crystal & symmetry & theory & aggregate compressional wave velocity V$_{P}$ [km/s] & speed of sound (shear waves, polycrystal) [km/s] & Θ$_{D}$ (elastic) [K] & expt. \\
\hline
ordered Hf$_{0.25}$Zr$_{0.75}$N & #221 & DFT (PBEsol) & 7.396 & 4.269 & 621.7 & - \\
3C-carborundum & - & GFN1-xTB (tight binding) & 11.46 & 6.818 & 1002 & longitudinal speed of sound = 11.2 km/s (cubic), Debye temperature = 1200 K (3C, 300 K); SiC (phase not stated): transverse speed of sound = 7.6 km/s (macroscopically isotropic) \\
Al6P2NAs3 & P31m & MACE-MPA-0 (machine-learned potential) & 6.352 & 3.216 & 397.6 & - \\
In$_{6}$P$_{2}$SbAs$_{3}$ & #6 & SevenNet-l3i5 (machine-learned potential) & 3.895 & 2.117 & 227.3 & - \\